Relaxed structures from a DFT study of Ta on Al's site in ScAl7N8 (Cm)

They can include metastable forms and reference structures, such as a clean host or a free molecule. Learned potentials proposed many of the starting structures, and made any amorphous part.

A periodic cell (Al27N32Sc4Ta, atomic moments summing to 1.3 μB), relaxed in r2SCAN with forces of up to 0.38 eV/Å left:
64
Lattice="-5.0116 6.3218 5.4805 5.0116 6.3218 -5.4805 -5.0257 6.3218 -5.484" pbc="T T T"
Al 0.004 11.053 -8.182
N -0.66 9.492 -7.419
Al -2.531 9.476 -7.32
Al -2.455 12.633 -7.298
N -0.549 12.634 -7.289
Al -2.532 15.791 -7.321
Sc 0.004 9.391 -5.48
N -3.051 9.465 -5.463
N 2.082 9.469 -5.47
N -2.952 12.633 -5.475
N -3.051 15.802 -5.463
Al -4.999 9.454 -5.449
Sc -5.024 12.633 -5.421
Al -4.999 15.813 -5.449
Al -2.451 11.057 -4.555
Al -2.451 14.209 -4.555
Al -2.524 7.895 -4.488
Al 2.567 7.915 -4.535
N -5.583 7.961 -4.479
N -5.613 10.929 -4.497
N -0.577 11.124 -4.513
N -5.612 14.338 -4.497
N -5.582 17.306 -4.478
N -0.68 7.82 -4.344
Al -4.972 10.966 -2.76
Al 0.016 11.052 -2.755
Al -4.97 14.301 -2.759
N -3.11 4.721 -2.683
Al 0.022 4.746 -2.655
N 1.928 4.751 -2.722
Al -5.008 7.892 -2.703
N -3.11 7.903 -2.683
Al 0.022 7.877 -2.654
N 1.929 7.872 -2.722
N -3.064 11.034 -2.742
N -3.063 14.232 -2.742
N -5.636 12.634 -2.038
N -0.597 12.633 -1.955
N -0.626 6.311 -1.862
N -5.672 9.453 -1.938
Al -7.551 12.633 -1.899
Al -2.465 12.633 -1.881
Al -2.44 3.148 -1.809
N -0.527 3.132 -1.796
Al -2.514 6.312 -1.808
Al -2.44 9.475 -1.809
N -0.527 9.49 -1.795
Ta -5.061 12.634 -0.167
Al -4.986 6.312 0.033
N -3.032 6.312 0.038
N -2.93 9.476 0.01
Sc -5.008 9.554 0.001
Sc -10.01 12.633 -0.017
N -7.896 12.633 -0.026
N -2.932 12.633 -0.005
Al -2.47 4.71 0.941
Al -2.469 7.914 0.941
Al -2.444 11.03 0.946
N -5.588 7.821 0.968
Al -7.536 11.049 0.992
N -5.692 11.125 1.136
N -3.097 4.724 2.745
Al -4.994 7.892 2.725
N -3.096 7.899 2.745

A periodic cell (Al27N32Sc4Ta, charge -1, atomic moments summing to 0.6 μB), relaxed in r2SCAN with forces of up to 0.29 eV/Å left:
64
Lattice="-5.0116 6.3218 5.4805 5.0116 6.3218 -5.4805 -5.0257 6.3218 -5.484" pbc="T T T"
Al 0.001 11.076 -8.187
N -0.67 9.536 -7.44
Al -2.528 9.489 -7.33
Al -2.454 12.642 -7.299
N -0.553 12.642 -7.288
Al -2.528 15.796 -7.33
Sc -0.013 9.297 -5.498
N -3.042 9.46 -5.468
N 2.078 9.47 -5.477
N -2.94 12.642 -5.473
N -3.042 15.823 -5.467
Al -4.993 9.45 -5.449
Sc -5.015 12.642 -5.371
Al -4.992 15.834 -5.447
Al -2.43 11.054 -4.568
Al -2.43 14.23 -4.566
Al -2.502 7.885 -4.48
Al 2.559 7.912 -4.548
N -5.584 7.955 -4.486
N -5.613 10.913 -4.497
N -0.561 11.111 -4.537
N -5.611 14.37 -4.495
N -5.583 17.331 -4.487
N -0.692 7.805 -4.278
Al -4.97 10.948 -2.75
N -3.051 11.035 -2.761
Al 0.019 11.05 -2.778
N -3.051 14.249 -2.76
N -3.116 4.738 -2.676
N 1.929 4.766 -2.723
Al -5.011 7.886 -2.707
N -3.116 7.904 -2.676
N 1.93 7.875 -2.722
Al -4.97 14.334 -2.746
Al 0.022 4.769 -2.633
Al 0.022 7.872 -2.632
N -5.631 12.639 -2.124
N -5.681 9.427 -1.959
N -0.586 12.642 -1.986
Al -7.536 12.642 -1.918
Al -2.452 12.642 -1.906
N -0.523 3.135 -1.789
Al -2.437 3.159 -1.811
Al -2.503 6.321 -1.798
N -0.615 6.32 -1.798
Al -2.436 9.482 -1.811
N -0.522 9.505 -1.788
Ta -5.051 12.646 -0.266
Al -4.985 6.319 0.032
N -3.03 6.32 0.045
N -2.931 9.492 0.004
Sc -5.023 9.664 -0.016
N -7.894 12.642 -0.046
N -2.914 12.642 -0.041
Al -2.473 4.705 0.933
N -5.572 7.851 0.943
Al -2.471 7.935 0.934
Al -2.452 11.05 0.932
Al -7.514 11.077 1
N -5.704 11.157 1.201
N -3.096 4.728 2.736
Al -4.992 7.912 2.703
N -3.095 7.912 2.736
Sc -4.981 6.321 5.442

A periodic cell (Al27N32Sc4Ta, charge +1, atomic moments summing to 0.7 μB), relaxed in r2SCAN with forces of up to 0.54 eV/Å left:
64
Lattice="-5.0116 6.3218 5.4805 5.0116 6.3218 -5.4805 -5.0257 6.3218 -5.484" pbc="T T T"
Al 0.016 11.052 -8.193
N -0.646 9.486 -7.421
Al -2.524 9.474 -7.324
Al -2.447 12.636 -7.303
N -0.541 12.635 -7.3
Al -2.524 15.797 -7.324
Sc -0.024 9.437 -5.475
Al -4.987 9.462 -5.464
N -3.035 9.465 -5.467
N 2.057 9.466 -5.479
N -2.954 12.637 -5.483
Al -4.989 15.81 -5.467
N -3.038 15.807 -5.468
Sc -5.026 12.635 -5.45
Al -2.461 11.063 -4.56
Al -2.459 14.21 -4.56
Al -2.52 7.882 -4.509
N -5.582 7.974 -4.489
Al 2.591 7.956 -4.509
N -5.616 10.937 -4.516
N -0.584 11.137 -4.511
N -5.617 14.335 -4.519
N -5.583 17.297 -4.489
N -0.644 7.779 -4.401
Al -4.98 10.97 -2.786
Al 0.033 11.059 -2.758
Al -4.98 14.302 -2.791
N -3.097 4.721 -2.701
N 1.932 4.75 -2.726
Al 0.025 4.751 -2.664
Al -4.994 7.896 -2.714
N -3.095 7.905 -2.704
Al 0.025 7.875 -2.669
N 1.932 7.878 -2.726
N -3.075 11.039 -2.741
N -3.076 14.232 -2.74
N -5.589 12.638 -1.976
N -0.592 12.636 -1.962
N -0.627 6.314 -1.892
N -5.659 9.46 -1.944
Al -7.529 12.636 -1.88
Al -2.445 12.636 -1.936
N -0.526 3.138 -1.815
Al -2.441 3.153 -1.82
Al -2.514 6.314 -1.821
Al -2.44 9.473 -1.821
N -0.524 9.488 -1.819
Ta -4.91 12.622 -0.126
Al -4.984 6.316 0.024
N -3.034 6.313 0.024
Sc -5.033 9.522 0.001
N -2.951 9.482 0
N -7.929 12.635 -0.024
N -2.944 12.637 -0.013
Al -2.474 4.717 0.932
Al -2.475 7.909 0.931
N -5.594 7.817 0.969
Al -2.422 10.993 0.971
Al -7.537 11.065 0.974
N -5.663 11.166 1.09
N -3.079 4.734 2.744
Al -4.979 7.892 2.723
N -3.079 7.894 2.744
Sc -4.997 6.313 5.464
